DFT results

## monoclinic Ti2CoCu3Al2 in Pm, no. 6, Al-site Zn (5-fold site), substituted fraction x = 1/8
GGA-PBEsol results
D(E) averaged from about 0.4 eV below to about 0.4 eV above EF: 0.700 states/eV per atom